Calculated properties

At the r2SCAN level, YNi2B2C (space group I4/mmm) shows a density of states within about 0.2 eV of the Fermi level of 0.459 states/eV per atom.
At the PBE level, NbTi₃N₄ (space group Cmmm) shows a density of states within about 0.2 eV of the Fermi level of 0.423 states/eV per atom.
At the SCAN level, Rh (space group Fm-3m) shows a density of states within about 0.2 eV of the Fermi level of 1.194 states/eV per atom and a mean Fermi velocity of 6.532 10⁵ m/s.
At the PBE level, HfMoC₂ (space group P4̄m2) shows a density of states within about 0.2 eV of the Fermi level of 0.501 states/eV per atom and a mean Fermi velocity of 3.924 10⁵ m/s.
According to PBE, NaCl-type lutetium monosulfide has a density of states within about 0.2 eV of the Fermi level of 0.427 states/eV per atom, a mean Fermi velocity of 9.102 10⁵ m/s, a Drude plasma energy (mean over directions) of 7.409 eV and a resistivity times mean free path, ρλ (mean over directions) of 9.179 10⁻¹⁶ Ω m².
According to LDA+SOC, white tin (tin) has a density of states within about 0.2 eV of the Fermi level of 0.467 states/eV per atom and a mean Fermi velocity of 12.43 10⁵ m/s.
According to LDA, LaCu2 (space group P6/mmm) (at 5 GPa) has a density of states within about 0.2 eV of the Fermi level of 0.604 states/eV per atom and a mean Fermi velocity of 5.353 10⁵ m/s.
At the LDA level, MgAg2Al (space group Fm-3m) shows a density of states within about 0.2 eV of the Fermi level of 0.205 states/eV per atom and a mean Fermi velocity of 13.03 10⁵ m/s.